Computed values

BEEF-vdW on rev-vdW-DF2 geometries predicts that an ordered monolayer of the alcohol C18H38O (R-OH → RO* + H*, R = octadecyl, H* on a surface anion) on clean α-Al$_2$O$_3$(0001) surface (3.41 × 10¹⁴ molecules/cm², 2 per cell) (remark: not checked against measurements) has a monolayer formation energy per molecule from the uncoated substrate and the vapor (negative values favorable) of -2.63 eV.
r²SCAN predicts that Mg on Si's site next to interstitial H in α-quartz SiO2 (space group P3221) (charge -1, atom: O with 1 Si at 1.56 Å and 1 Mg at 1.84 Å, 1.8 Å from the defect) has an O Bader charge q (ground state) of -1.59 e and a Bader charge difference Δq of O (defective minus pristine crystal) of 0.03 e.
transition-state theory on optB88-vdW//r2SCAN+rVV10 predicts that the reaction SiMe2(tBu)(NMe2) → SiMe2(tBu)* + NMe2* (SiMe2(tBu)(NMe2) = (tert-butyl)(dimethylamino)dimethylsilane) on clean Ru(0001) surface (in-plane cell area 1.01 nm², pressure of the gas 10 Pa) (remark: r2SCAN+rVV10 missed its lab check on sticking probabilities; a lower path may exist; crowded by its periodic images; with estimated vibrations) has a base-10 logarithm of the per-site net rate in s⁻¹ at 150 °C, assuming no competing reactions of -6.3, a base-10 logarithm of the per-site net rate in s⁻¹ at 250 °C, assuming no competing reactions of -5.7, a base-10 logarithm of the per-site net rate in s⁻¹ at 350 °C, assuming no competing reactions of -5.3 and a base-10 logarithm of the per-site net rate in s⁻¹ at 450 °C, assuming no competing reactions of -5.0.
HSE06 predicts that O at an interstitial site in amorphous Ga-Zn oxide (Ga:Zn = 5:1 at. ratio) (at a site where it rests at charge 0 as a peroxide ion, with O bonded to Ga at 1.90 Å, Ga at 2.23 Å, Zn at 2.36 Å, and O bonded to Ga at 1.96 Å, Ga at 2.08 Å, Fermi level at the conduction band minimum, against ½O2) (remark: a learned potential made the glass; not checked against measurements, and a related check on crystals missed; one site in one model) has an energy of formation for charge state 0 of 1.24 eV and an energy of formation for charge state -2 of -2.39 eV.